First-principles data

LDA against the same mixture relaxed again gives RbK4Li2Te2 [Pnma] (compare: mixture) an E(compound) − E(competing-phase mixture) in DFT-LDA of 30 meV per atom.
LDA against the same mixture gives Li<sub>2</sub>NdAgBi [P4/nmm] (compare: mixture) an E(compound) − E(competing-phase mixture) in DFT-LDA of 13 meV per atom.
LDA against the same mixture relaxed again predicts that Li<sub>2</sub>BaW<sub>2</sub>O<sub>8</sub> [C2/c] (compare: mixture) has an E(compound) − E(competing-phase mixture) in DFT-LDA of 39 meV per atom.
LDA against the same mixture relaxed again predicts that AlHf7N8 [P3m1] (compare: mixture) has an E(compound) − E(competing-phase mixture) in DFT-LDA of 101 meV per atom.
LDA against the same mixture relaxed again predicts that Ni<sub>5</sub>O<sub>4</sub>S [P6<sub>3</sub>/mmc] (compare: mixture) has an E(compound) − E(competing-phase mixture) in DFT-LDA of 46 meV per atom.
LDA against the same mixture relaxed again predicts that Si<sub>13</sub>C<sub>14</sub>P [R3] (compare: mixture) has an E(compound) − E(competing-phase mixture) in DFT-LDA of 26 meV per atom.
LDA against the same mixture relaxed again gives SrMg3Cd2 [P6/mmm] (compare: mixture) an E(compound) − E(competing-phase mixture) in DFT-LDA of 5 meV per atom.